PBE predicts that rhombohedral GaLiF4 (R-3m, No. 166) has a formation energy of -2.5 eV atom⁻¹.